Calculated properties

Formula & Theory & Remark & Result \\
\hline
LaGa0.25Sc0.75O3/Ba0.5Ca0.5SnO3 on GdScO3(001) & a dielectric-dependent hybrid with spin–orbit coupling & - & valence band offset E$_{v}$(first layer) − E$_{v}$(second layer) 0.792 eV; calculated band gap of the first layer 6.408 eV; calculated band gap of the second layer 4.330 eV \\
AlGaAs$_{2}$ (110) with a ScAs overlayer & r²SCAN & - & interfacial energy per unit area (γ$_{int}$) 0.73 J m⁻² \\
AlN (0001) with a Hf$_{2}$Ni overlayer & r2SCAN with HSE06 band edges & this method failed its lab check & n-type barrier height 2.62 eV; p-type barrier height 2.99 eV \\
F-43m CuI(110) on F-43m InAs(110), fit 2 & r2SCAN+rVV10 & this method missed its lab check & valence band offset E$_{v}$(film) − E$_{v}$(substrate) 0.53 eV; conduction band offset E$_{c}$(film) − E$_{c}$(substrate) 2.04 eV \\
TiSi$_{2}$ (001) [Fddd] grown on LaOF (101) & r2SCAN+rVV10 & - & minimum distance across the interface d$_{min}$ 1.91 Å; interface dipole barrier 0.78 eV \\
In$_{0.4375}$Al$_{0.375}$Ga$_{0.1875}$As/In$_{0.8125}$Al$_{0.1875}$P heterostructure on InP(001) & HSE06 with spin–orbit coupling & - & conduction band offset E$_{c}$(second layer) − E$_{c}$(first layer) 0.157 eV; valence band offset E$_{v}$(first layer) − E$_{v}$(second layer) 0.319 eV; calculated band gap of the first layer 1.199 eV; calculated band gap of the second layer 1.676 eV \\
SrV$_{2}$O$_{6}$ (001)/Li$_{2}$CN$_{2}$ (101) heterojunction & r2SCAN+rVV10 with HSE06 band edges & - & valence band offset E$_{v}$(film) − E$_{v}$(substrate) -2.76 eV; conduction band offset E$_{c}$(film) − E$_{c}$(substrate) -3.48 eV \\
BaNbO$_{3}$ (110) grown on AlInN$_{2}$ (100) [wurtzite (11-20)] & r2SCAN+rVV10 & - & minimum distance across the interface d$_{min}$ 1.80 Å; interface dipole barrier -1.24 eV \\